With PET-OMat-S (machine-learned potential), we obtain for InCuY2 [Fm-3m, #225] a shear modulus (Hill average) of 26.56 GPa, a Young's modulus (Hill average) of 69.76 GPa, an elastic constant C11 of 85.02 GPa, an elastic constant C12 of 50.83 GPa, an elastic constant C44 of 35.69 GPa and a Poisson's ratio (Hill average) of 0.313.
Calculations on RhTaZr2 [P4/mmm, #123] with DFT (PBEsol) yield a resistivity times mean free path, ρλ (in the basal plane) of 8.301 10⁻¹⁶ Ω m² and a resistivity times mean free path, ρλ (along c) of 13.75 10⁻¹⁶ Ω m².
Calculations on Ti2Nb2GeSi [P4mm, #99] with DFT (PBEsol) yield a lowest optical phonon at the zone centre (negative if imaginary) of 111.5 cm⁻¹.
With r2SCAN meta-GGA, we obtain for TiZn [P4/nmm, #129] a volume of 15.4 Å³/atom.
With r2SCAN meta-GGA, we obtain for GaAlIn2Se4 [P1, #1] a volume of 28.0 Å³/atom.
Calculations on AlCu2Ti [Fm-3m, #225] (+1.6% biaxial strain parallel to (001), zero out-of-plane strain) with DFT-LDA yield a density of states within about 0.2 eV of the Fermi level of 0.420 states/eV per atom, a mean Fermi velocity of 4.990 10⁵ m/s, an energy relative to the unstrained cell of 6.629 meV/atom and a mean in-plane stress, positive in tension of 5.001 GPa.
Calculations on AlYLaMg [F-43m, #216] with DFT-LDA yield a density of states within about 0.2 eV of the Fermi level of 0.709 states/eV per atom, a mean Fermi velocity of 2.682 10⁵ m/s, a shear modulus (Hill average) of 32.40 GPa, a Young's modulus (Hill average) of 80.94 GPa, an elastic constant C11 of 73.83 GPa and an elastic constant C12 of 43.75 GPa.
With r2SCAN meta-GGA, we obtain for NaK3Cs2H4F2 [C2, #5] a lowest optical phonon at the zone centre (negative if imaginary) of -42.78 cm⁻¹, a mean electronic relative permittivity of 2.476 and a long-wavelength refractive index (mean over directions) of 1.573.
Calculations on Ni2HfSi2 [I4/mmm, #139] with RPA@r²SCAN yield an energy of formation of -0.66 eV/atom.
With HSE06 hybrid DFT, we obtain for WPt3Zn2 [P4/mmm] (remark: without LO-TO splitting) a top optical phonon of 206 cm-1.
Calculations on CoScSi [P4/nmm, #129] (in the LuCoSi lattice) with r2SCAN meta-GGA yield a density of states within about 0.2 eV of the Fermi level of 0.520 states/eV per atom.
Calculations on PdWSi2 [P4/mmm, #123] with DFT (PBEsol) yield a density of states within about 0.2 eV of the Fermi level of 0.516 states/eV per atom, a mean Fermi velocity of 4.124 10⁵ m/s, a shear modulus (Hill average) of 38.49 GPa, a Young's modulus (Hill average) of 108.7 GPa, an elastic constant C11 of 258.9 GPa and an elastic constant C12 of 212.6 GPa.